Computed values

MACE-MPA-0+D3(BJ) (machine-learned potential) gives the neutral Li_i defect in Zn2SSe (No. 115) (32-site supercell, all Δμ = 0 relative to the elemental phases) a defect formation enthalpy ΔHf of -0.6 eV.